First-principles data

## MgV4O8 (Pm)
r²SCAN+U results
distance to the convex hull: 82 meV/atom
volumetric mass density: 4.30 g/cm3